[r2SCAN meta-GGA] AlCr4S8 (#216): calculated density = 3.39 g/cc, ΔE vs. competing phases = 21 meV per atom, cohesive energy E_c = 4.20 eV per atom, DOS at E_F = 0.70 per eV per atom
[r2SCAN meta-GGA] CaBe2Ge2-type ThNi2P2: calculated density = 9.04 g/cc, ΔE vs. competing phases = 45 meV per atom, cohesive energy E_c = 5.47 eV per atom, DOS at E_F = 0.43 per eV per atom